- BiHf3 (space group Pm-3n, #223): PBEsol density of states within about 0.2 eV of the Fermi level 1.236 states/eV per atom, elastic constant C11 221.9 GPa, elastic constant C12 57.36 GPa, elastic constant C44 -11.70 GPa
- Ga4S7Sr (space group C2/c, #15): HSE06 lattice constant a 16.57 Å, lattice constant b 10.92 Å, lattice constant c 6.841 Å, density 3.302 g/cm³, mean distance to the nearest neighbour 2.314 Å, β of the conventional cell 106.2 °
- CuGeTa (space group I4/mmm, #139): r2SCAN density of states within about 0.2 eV of the Fermi level 0.241 states/eV per atom, resistivity times mean free path, ρλ (mean over directions) 25.85 10⁻¹⁶ Ω m², resistivity times mean free path, ρλ (in the basal plane) 23.09 10⁻¹⁶ Ω m²
- Nb2PtAl3 (space group Cmmm), +2% biaxial strain in the (001) plane, other dimensions held: WC density of states within about 0.2 eV of the Fermi level 0.405 states/eV per atom
- AgF8Sr2Y (space group I4/mmm, #139): PET-MAD-S 1.6+D3(BJ) (machine-learned potential) energy of formation -3.85 eV/atom
- AlCu4Zr (space group F-43m, #216): PET-MAD-S 1.6 (machine-learned potential) shear modulus (Hill average) 52.54 GPa, Young's modulus (Hill average) 138.4 GPa, elastic constant C11 164.4 GPa, elastic constant C12 107.1 GPa, elastic constant C44 78.85 GPa, Poisson's ratio (Hill average) 0.317
- CuPbSeTe (space group Pmc21, #26), on the lattice of SnPbSeTe: HSE06 theoretical band gap 0.00 eV
- Cd2K2SnTe4 (space group C2/m, #12): LDA (remark: doubtful) hole mass (harmonic mean over directions) 0.492 m_e